Computed values

non-crystalline In–Ga–Zn oxide with [In]:[Ga]:[Zn] = 5:1:3, O atom (bonded to 4 In; 3.09 Å from the defect) at an O vacancy (charge +2; the missing O was bonded to 3 In and 1 Zn; nearest metals Zn at 2.2 Å, In at 2.4 Å, In at 2.5 Å, In at 2.6 Å and In at 3.0 Å); DFT (r2SCAN) (remark: such values missed their lab check; a learned potential made the glass); ¹⁷O QCC (C_Q) 1.23 MHz; EFG asymmetry parameter η 0.04
amorphous Ga-Zn oxide (Ga:Zn = 1:1), Zn atom (bonded to 4 O; 4.00 Å from the defect) at interstitial H (charge -1; as H on metal; nearest metals Ga at 1.6 Å, Zn at 2.1 Å, Ga at 2.9 Å, Zn at 3.0 Å and Zn at 3.3 Å); HSE06 on r2SCAN geometries (remark: such values missed their lab check; a learned potential made the glass; usually not the lowest form at this charge); ⁶⁷Zn quadrupolar coupling constant C_Q 7.6 MHz